CdI2-type cobalt dioxide, isolated sheet, 2-layer by PBE+D3(BJ) → cleavage energy Ecl 0.34 J/m²
HfTe2 in P-3m1, sheet, 2 layers by DFT-LDA → cleavage energy Ecl 0.31 J/m²
diindium pentatelluride in Cmc21, #36, isolated sheet, 2-layer by DFT-LDA → cleavage energy Ecl 0.29 J/m²
orthorhombic germanium monosulfide in Pnma, #62, isolated sheet, 3-layer by rev-vdW-DF2 → cleavage energy Ecl 0.53 J/m²
Hf3TiS8 in P2/m, #10, isolated sheet, 1-layer-thick film by rev-vdW-DF2 → cleavage energy Ecl 0.33 J/m²
Sn2Ge2S3Te in Pm, #6, isolated sheet, 1-layer-thick film by rev-vdW-DF2 → cleavage energy Ecl 0.51 J/m²
BiSbSe3 in R3m, #160, isolated sheet, 3-layer by r²SCAN+D3(BJ) → cleavage energy Ecl 0.33 J/m²
PbZnTe2 in P63mc, #186, isolated sheet, 1-layer-thick film by DFT-LDA → cleavage energy Ecl 0.19 J/m²
3R-MoSSe in R3m, #160, isolated sheet, 1-layer-thick film by PBE+D3(BJ) → cleavage energy Ecl 0.56 J/m²
MgBrI in P3m1, #156, isolated sheet, 2-layer by PBE+D3(BJ) → cleavage energy Ecl 0.22 J/m²
boron nitride in P-6m2, #187, isolated sheet, 4-layer by rev-vdW-DF2 → cleavage energy Ecl 0.39 J/m²
MgP2TiS6 in C2, #5, isolated sheet, 2-layer by PET-OMat-S (machine-learned potential) (remark: not the ground state; doubtful: it includes the strain energy of another functional's geometry) → cleavage energy Ecl -0.11 J/m²
W2Mo2S5Se3 in Cm, #8, isolated sheet, 1-layer-thick film by PET-MAD-S 1.6+D3(BJ) (machine-learned potential) → cleavage energy Ecl 0.48 J/m²
PdZrWS6 in Cm, sheet, 1 layer by PBE+D3(BJ) → cleavage energy Ecl 0.56 J/m²
beta-PbO in Pbcm, sheet, 2 layers by PBE+D3(BJ) → cleavage energy Ecl 0.41 J/m²
niobium diselenide in P63/mmc, #194, isolated sheet, 4-layer by PBE+D3(BJ) → cleavage energy Ecl 0.68 J/m²